r2SCAN on HSE06 geometries predicts that a V(In) center in cubic In₂O₃ (charge +1, spin 1, on the In site with 6 O at a mean 2.19 Å, about C1 symmetry, nucleus: In with 6 O at 2.12 to 2.47 Å, 4.17 Å from the atom with the most spin, mean of 2 alike) (remark: a lower, rearranged state exists; the state is in doubt) has an e²Qq/h of ¹¹⁵In of 199 MHz and a Voronoi spin population of the atom of -0.001 electrons.
HSE06 predicts that Hf on In's site next to interstitial O in InGaZnO4 (space group P2/m) (Ga and Zn ordered in rows, charge 0, spin 1/2, on the In site with 6 O at a mean 2.19 Å, about Cs symmetry, nucleus: In with 6 O at 2.08 to 2.31 Å, 2.08 Å from the atom with the most spin, mean of 2 alike) (remark: this charge is never the stable one) has an e²Qq/h of ¹¹⁵In of 242 MHz, an electric field gradient asymmetry parameter of 0.59, a Voronoi spin population of the atom of -0.004 electrons, a spin-up minus spin-down s occupation in the atom's PAW sphere of -0.004 electrons, a p-projected spin magnetization within the atom's PAW sphere of -0.003 electrons and a d-orbital spin population in the atom's PAW sphere of 0.001 electrons.